## Te2BrCl in C2/m
r²SCAN+rVV10 results
shear modulus G: 9 GPa
elastic modulus: 24 GPa

## Pb2Te3 in C2/c
r²SCAN+rVV10 results
shear modulus G: 14 GPa
elastic modulus: 36 GPa

## RuLu2 in I4/mcm
DFT-r2SCAN results
shear modulus G: 35 GPa
elastic modulus: 93 GPa

## ScBiS3 in P2_1/m
r²SCAN+D4 results
shear modulus G: 19 GPa
elastic modulus: 49 GPa

## LaSF in P4/nmm
r²SCAN+rVV10 results
shear modulus G: 49 GPa
elastic modulus: 127 GPa

## GaAg2BSe4 in I-4
DFT-r2SCAN results
shear modulus G: 15 GPa
elastic modulus: 43 GPa

## BaIn4Se7 in Pmn21
r²SCAN+rVV10 results
shear modulus G: 8 GPa
elastic modulus: 23 GPa

## Co5Mn in P-3m1
DFT-r2SCAN results
shear modulus G: 102 GPa
elastic modulus: 259 GPa

## Ga2CuAsSe2 in I-4m2
DFT-r2SCAN results
shear modulus G: 36 GPa
elastic modulus: 92 GPa

## ZnCuLa in Imma
DFT-r2SCAN results
shear modulus G: 20 GPa
elastic modulus: 54 GPa

## Zr2TaC3 in I4/mmm
DFT-r2SCAN results
shear modulus G: 201 GPa
elastic modulus: 481 GPa

## TcSc2Si2 in P4/mbm
DFT-r2SCAN results
shear modulus G: 91 GPa
elastic modulus: 224 GPa

## N3SO2F in Cc
r²SCAN+rVV10 results
shear modulus G: 8 GPa
elastic modulus: 20 GPa

## Sc2N in Fd-3m
DFT-r2SCAN results
shear modulus G: 66 GPa
elastic modulus: 165 GPa

## V2CaO6 in C2/m
r²SCAN+U results
shear modulus G: 30 GPa
elastic modulus: 69 GPa

## RbPd2Se3 in P-3m1
DFT-r2SCAN results
shear modulus G: 12 GPa
elastic modulus: 30 GPa